DFT results

| Compound | Symmetry | Method | Mean Bader atomic volume of calcium [Å^3] | Mean Bader atomic volume of niobium [Å^3] | Mean Bader atomic volume of oxygen [Å^3] |
|---|---|---|---|---|---|
| Ca2Nb2O7 | Fd-3m | DFT-r2SCAN | 12.2 | 8.7 | 14.3 |